{"compound": "a-InGaZnO4 obtained at a quenching rate of 3 K ps⁻¹", "system": "O atom (bonded to 3 In and 1 Ga; to 3 In without the defect; 3.46 Å from the defect) at an O vacancy (charge 0; the missing O was bonded to 1 In, 1 Ga and 2 Zn; nearest metals In at 1.5 Å, Ga at 1.8 Å, Zn at 2.2 Å, Zn at 2.7 Å and Ga at 3.5 Å)", "method": "r²SCAN", "remark": "not checked against measurements; a learned potential made the glass; includes a lasting rearrangement of the glass; with the core hole its sign may differ", "O 1s XPS binding energy shift (initial-state approximation) referenced to the mean of all O sites in the defect-free film [eV]": -0.26, "initial-state ΔBE(O 1s) vs. the same atom without the defect [eV]": 0.30}